Simulation summary

Q: What does RPBE give for Cu7Ag in Pmmm, No. 47 (remark: −0.34 eV on another face)?
A: The adsorption energy of H less that of OH by RPBE is 0.00 eV.